formula; symmetry; method; direct absorption at 589 nm [per μm]; efficiency of an ideal solar cell 0.5 μm thick by direct absorption [%]
Cs2 Pa1 Se6 U1; Fm3̄m; r2SCAN+rVV10 shifted to the HSE06 gap; 24; 30.8
Cs2ThUS6; Fm-3m; r2SCAN+rVV10 shifted to the HSE06 gap; 3.4; 14.6